Computed values

## antipolar Pbca phase of ZrO₂ with Lu substituted on 6.25% of the cation sites and 1.56% of the O sites vacant for charge compensation, Zr₃₀Lu₂O₆₃ SQS supercell, one configuration, matched to the polar phase's (111) plane at +2% biaxial strain, own lowest-energy orientation
r2SCAN+rVV10 results
mean Bader charge of Lu: 2.21 e
mean Bader charge of Zr: 2.69 e
mean Bader charge of O: -1.35 e